{"compound": "Rb2Pt(SeO3)2", "space_group": "C2/m", "method": "r2SCAN+rVV10", "NN Se–O separation [Å]": 1.66, "NN Pt–O separation [Å]": 2.01, "NN Rb–O separation [Å]": 2.76}
{"compound": "trigonal KPaPd2Sb2", "space_group": "P-3m1", "method": "r2SCAN+rVV10", "NN Pd–Sb separation [Å]": 2.65, "NN Pa–Pd separation [Å]": 3.05, "NN K–Sb separation [Å]": 3.58}
{"compound": "orthorhombic Ge2Rh3Sr", "space_group": "Imma", "method": "DFT-r2SCAN", "NN Rh–Ge separation [Å]": 2.46, "NN Sr–Rh separation [Å]": 3.27}
{"compound": "hexagonal Ni2Pt3Y", "space_group": "P6/mmm", "method": "DFT-r2SCAN", "NN Ni–Pt separation [Å]": 2.53, "NN Y–Ni separation [Å]": 3.04}